{"formula": "Fe9Co2Pd", "sg": "P4/mmm, #123", "xc": "PBEsol", "density [g/cm³]": 8.787, "mean distance to the nearest neighbour [Å]": 2.441, "lattice constant a [Å]": 4.004, "lattice constant c [Å]": 8.568, "mean distance from the Pd site to its 14 nearest neighbours [Å]": 2.662}
{"formula": "Hf5Zr3N8", "sg": "P2/m, #10", "case": "biaxially strained by -2.25% in the (001) plane", "xc": "PBEsol", "volume [Å³/atom]": 11.2}